Calculated properties

crystal & symmetry & method & imaginary part of the interband dielectric function averaged over 800–2500 nm & average 700–1350 nm optical absorption per particle volume for a small spherical nanoparticle in water [μm² per μm³] & average 400–700 nm optical absorption per particle volume for a small spherical nanoparticle in water [μm² per μm³] \\
\hline
V5Cr & Cmmm & r²SCAN+rVV10 & 31.4 & 5.3 & 10.1 \\